DFT results

HSEsol+SOC predicts that the (110) face of LaRhP [I4_1md] (4.3 Å film) has a workfunction of 3.0 eV.

PBEsol+SOC gives the (110) face of Ag2MnCr2S6 [C2/m] (10.1 Å film) a net magnetization of 0.8 Bohr magnetons per atom.

PBEsol+DMFT predicts that Rh4P4SeS3 [R3] has a largest local d moment surviving at long times in the paramagnet of 0.036 Bohr magnetons and a largest equal-time local magnetic moment of any d shell of 1.178 Bohr magnetons.

AM05 predicts that In3GaS4Te2 [Cm] has a N(E) within ~0.4 eV of EF of 0.097 states/eV per atom.